We ran PBEsol on orthorhombic ZrSi₃O₈ [Cmmm] and found that its calculated smallest valence-to-conduction band gap at the same k-point is 2.848 eV.
When SnSi3O8 [C2/m] (-2% uniaxial strain along [010]) is calculated with HSE06@PBE, the calculated smallest valence-to-conduction band gap at the same k-point is 5.273 eV.